Computed values

tetragonal In₉MgCa₂ in P4/mmm, no. 123; r2SCAN meta-GGA; average volume of calcium atoms by Bader partitioning 14.6 Å3; average volume of magnesium atoms by Bader partitioning 8.0 Å3; average volume of indium atoms by Bader partitioning 29.5 Å3
tetragonal ZrBaSeS₂ in P4/mmm, no. 123; r²SCAN+rVV10; hole effective mass in the ab plane 0.62 m₀; hole effective mass along c 2.6 m₀
monoclinic Au₆AgY in C2/m, no. 12; r2SCAN meta-GGA; formation enthalpy -0.38 eV per atom
orthorhombic Ni₂Lu₃Ge₃ in Cmcm, no. 63; r2SCAN meta-GGA; σ_abs/V for a small spherical nanoparticle in water at λ = 400–700 nm 15 μm²/μm³; σ_abs/V for a small spherical nanoparticle in water at λ = 700–1350 nm 5.7 μm²/μm³
La2NiIrGe4 in Amm2; r2SCAN meta-GGA; resistivity–mean free path product along the worst axis 40.4 ×10⁻¹⁶ Ω m²
monoclinic C₁₀H₈Cl₂N₈Zn in Cc, no. 9; r²SCAN+rVV10; mh* (∥ b) 7.5 m₀; m*h (32° off [101]) 11 m₀; m*h (15° off [10−1]) 22 m₀
tetragonal GaNi₉Fe₂ in P4/mmm, no. 123; r2SCAN meta-GGA; shear modulus 103 GPa; elastic modulus 266 GPa; Poisson ratio 0.29; mass per unit volume 8.99 g/cm³; bulk modulus −V(∂P/∂V) 208 GPa; universal anisotropy index (5G_V/GR + KV/KR − 6) 0.86
triclinic K₂Fe(SeO₄)₂·2H₂O in P-1, no. 2; r²SCAN+U; formation enthalpy -1.32 eV per atom
monoclinic RbB₃N₂H₁₂ in P2₁/c, no. 14; HSE06 hybrid DFT; theoretical minimum direct band gap 7.54 eV; theoretical electronic band gap Eg with SOC included 7.51 eV
orthorhombic MgSrBaAs₂ in Cmc2₁, no. 36; r²SCAN+rVV10; formation enthalpy -1.25 eV per atom
orthorhombic AuPt₃Y₄ in Pmm2, no. 25; r2SCAN meta-GGA; σ_abs/V for a small spherical nanoparticle in water at λ = 400–700 nm 20 μm²/μm³; σ_abs/V for a small spherical nanoparticle in water at λ = 700–1350 nm 7.0 μm²/μm³
monoclinic Tc₂NiKO₈ in C2/m, no. 12; r²SCAN+U; resistivity–mean free path product along the worst axis 715 ×10⁻¹⁶ Ω m²; spin polarisation of the current -100 %
tetragonal BiPt₅Mn in P4/mmm, no. 123; r2SCAN meta-GGA; average QTAIM charge of Mn 1.15 e; average QTAIM charge of Pt -0.39 e; average QTAIM charge of Bi 0.79 e
monoclinic AuYTe₂ in Cm, no. 8; r²SCAN+rVV10; C44 7.1 GPa; C55 13.9 GPa; C66 17.0 GPa; C15 11.1 GPa; C25 2.8 GPa; C35 -7.9 GPa
triclinic Ni₂Mn₃WP₆O₂₄ in P1, no. 1; r²SCAN+U; shear modulus 38.1 GPa; elastic modulus 103 GPa; Poisson ratio 0.35; mass per unit volume 3.91 g/cm³; bulk modulus −V(∂P/∂V) 107 GPa; universal anisotropy index (5G_V/GR + KV/KR − 6) 0.90
orthorhombic Rh₆Mn₅Ge in Immm, no. 71; r2SCAN meta-GGA; germanium 4p occupation number per atom 2.9; Ge 4p-band center vs. EF (occupied states) -4.49 eV